compound, case, method, remark, decadic logarithm of the reactive sticking coefficient at 300 °C in the absence of blocking by the layer
the reaction RhCl(PF3)2* → Rh(PF3)2* + Cl* on Rh(111) precovered with 6.4 Cl per nm², 1.57 nm² cell, harmonic transition-state theory on RPBE//rev-vdW-DF2, "any barrier to entering the layer is left out; may be too fast, as any rise to the separated fragments isn't counted", -11.1